Simulation summary

crystal & system & theory & remark & fraction of the relaxed anion's excess-electron orbital outside the occupied free-atom shells [%] & excess-electron orbital RMS radius (optimised anion) [Å] \\
\hline
gaseous Ru(CO)2(PH3) & name: dicarbonyl(phosphine)ruthenium & ωB97M-V//ωB97X-D3(BJ) & - & 6 & 2.0 \\
gaseous Ru(CO)2(PMe3) & name: dicarbonyl(trimethylphosphine)ruthenium & ωB97M-V//ωB97X-D3(BJ) & - & 8 & 2.1 \\
gaseous BCl3(PH3) & name: trichloro(phosphine)boron & ωB97M-V//ωB97X-D3(BJ) & - & 13 & 2.1 \\
gaseous IrF(CO)2 & name: dicarbonylfluoroiridium & ωB97M-V//ωB97X-D3(BJ) & - & 9 & 1.9 \\
gaseous IrH(PF3)2 & name: hydridobis(trifluorophosphine)iridium & ωB97M-V//ωB97X-D3(BJ) & - & 12 & 1.9 \\
gaseous GeMe3(StBu) & name: (tert-butanethiolato)trimethylgermane & ωB97M-V//ωB97X-D3(BJ) & the ion is at best metastable & 5 & 2.4 \\